Calculated properties

tetragonal CrFe3Ir4 [#139] by DFT (r2SCAN) (remark: doubtful) -> density of states within about 0.2 eV of the Fermi energy 0.856 states/eV per atom, near-EF spin polarization 4.88 %, maximum local spin moment 2.894 Bohr magnetons
rhombohedral Bi2SbTe [#166] by MS0 -> density of states within about 0.2 eV of the Fermi energy 0.629 states/eV per atom, mean Fermi velocity ⟨vF⟩ 10.52 10⁵ m/s
orthorhombic Sc2ZrNiAu2Al3 [#38], (010) surface plane, d_slab = 18.7 Å by hybrid DFT (HSE06) -> density of states within about 0.2 eV of the Fermi energy 0.429 states/eV per atom
tetragonal U2BiN2 [#139] by DFT (r2SCAN) -> density of states within about 0.2 eV of the Fermi energy 1.003 states/eV per atom, near-EF spin polarization 78.55 %, maximum local spin moment 1.388 Bohr magnetons
hexagonal BaIr [#194], (11-20) surface plane, d_slab = 10.9 Å by hybrid DFT (HSE06) -> density of states within about 0.2 eV of the Fermi energy 0.843 states/eV per atom
orthorhombic BaBi5 [#71] by hybrid DFT (HSE06) -> density of states within about 0.2 eV of the Fermi energy 0.540 states/eV per atom
tetragonal SmAuBi2 [#129] by mTASK -> density of states within about 0.2 eV of the Fermi energy 1.148 states/eV per atom, near-EF spin polarization 60.53 %, maximum local spin moment 5.458 Bohr magnetons
tetragonal TaPd [#123] by hybrid DFT (HSE06) -> density of states within about 0.2 eV of the Fermi energy 0.601 states/eV per atom, mean Fermi velocity ⟨vF⟩ 6.273 10⁵ m/s
tetragonal Ba4AgIn [#123] by SOGGA -> density of states within about 0.2 eV of the Fermi energy 1.170 states/eV per atom
hexagonal Hf3RhAu2Al3 [#189], (10-10) surface plane, d_slab = 11.5 Å by DFT (r2SCAN) -> density of states within about 0.2 eV of the Fermi energy 0.447 states/eV per atom
tetragonal MnNiN2 [#122] by DFT (r2SCAN) -> density of states within about 0.2 eV of the Fermi energy 0.722 states/eV per atom
CoPdZn2 [P4/mmm] by TM -> density of states within about 0.2 eV of the Fermi energy 0.536 states/eV per atom, mean Fermi velocity ⟨vF⟩ 3.446 10⁵ m/s
TbGa2 [P6/mmm], (11-20) surface, 8.4 Å film by PBEsol+U+SOC -> density of states within about 0.2 eV of the Fermi energy 0.719 states/eV per atom, maximum local spin moment 5.946 Bohr magnetons, maximum absolute local orbital moment 1.449 Bohr magnetons
rhombohedral Ba3As [#166], (11-20) surface plane, d_slab = 9.2 Å by hybrid DFT (HSE06) -> density of states within about 0.2 eV of the Fermi energy 0.708 states/eV per atom
FeTi2Si2 [C2/m], (010) surface, 3.7 Å film by r2SCAN+rVV10 -> density of states within about 0.2 eV of the Fermi energy 0.828 states/eV per atom
cubic Rb2WBr6 [#225], (111) surface plane, d_slab = 17.9 Å by DFT (PBEsol) -> density of states within about 0.2 eV of the Fermi energy 1.146 states/eV per atom
orthorhombic CuZn2Al [#59], (100) surface plane, d_slab = 6.4 Å by hybrid DFT (HSE06) -> density of states within about 0.2 eV of the Fermi energy 0.254 states/eV per atom
Ta2MoN3 [P-6m2] by SCAN+rVV10 -> density of states within about 0.2 eV of the Fermi energy 0.376 states/eV per atom
tetragonal ZrTiSn [#139], (100) surface plane, d_slab = 7.9 Å by hybrid DFT (HSE06) -> density of states within about 0.2 eV of the Fermi energy 0.609 states/eV per atom, near-EF spin polarization 4.94 %
cubic MnRuNiGa [#216] by PBEsol+SOC -> density of states within about 0.2 eV of the Fermi energy 0.624 states/eV per atom, maximum local spin moment 3.161 Bohr magnetons, maximum absolute local orbital moment 0.032 Bohr magnetons
tetragonal La2IrPd [#123], (110) surface plane, d_slab = 10.1 Å by DFT (r2SCAN) -> density of states within about 0.2 eV of the Fermi energy 0.598 states/eV per atom
monoclinic Ti3VC2N2 [#8], (010) surface plane, d_slab = 5.9 Å by HISS -> density of states within about 0.2 eV of the Fermi energy 0.318 states/eV per atom
hexagonal CuSe2 [#194] by hybrid DFT (HSE06) -> density of states within about 0.2 eV of the Fermi energy 0.408 states/eV per atom
tetragonal NbVB [#139], (100) surface plane, d_slab = 9.9 Å by DFT (LDA) -> density of states within about 0.2 eV of the Fermi energy 0.705 states/eV per atom
tetragonal Sr2FeO3Br [#129], atomically thin sheet, 1-layer by BEEF-vdW -> density of states within about 0.2 eV of the Fermi energy 0.290 states/eV per atom, near-EF spin polarization -71.28 %, maximum local spin moment 3.656 Bohr magnetons
trigonal YGa3Al2 [#164], (10-10) surface plane, d_slab = 15.7 Å by MS0 -> density of states within about 0.2 eV of the Fermi energy 0.338 states/eV per atom
tetragonal La4CoBi2 [#139] by SOGGA -> density of states within about 0.2 eV of the Fermi energy 0.840 states/eV per atom
trigonal WCoNi2Si5 [#156], (11-20) surface plane, d_slab = 3.7 Å by EV93 -> density of states within about 0.2 eV of the Fermi energy 0.623 states/eV per atom
tetragonal TaWMoSi6 [#107], (110) surface plane, d_slab = 4.5 Å by hybrid DFT (HSE06) -> density of states within about 0.2 eV of the Fermi energy 0.422 states/eV per atom
MnCu2Zn6 [C2/m], (010) surface, 5.7 Å film by vdW-DF-cx (remark: not the ground state) -> density of states within about 0.2 eV of the Fermi energy 0.486 states/eV per atom, near-EF spin polarization -26.41 %, maximum local spin moment 3.800 Bohr magnetons
NbV2 [P63/mmc], (10-10) surface, 4.4 Å film by DFT (r2SCAN) -> density of states within about 0.2 eV of the Fermi energy 1.636 states/eV per atom
rhombohedral Hf2InC [#160] by hybrid DFT (HSE06) -> density of states within about 0.2 eV of the Fermi energy 0.195 states/eV per atom, mean Fermi velocity ⟨vF⟩ 7.491 10⁵ m/s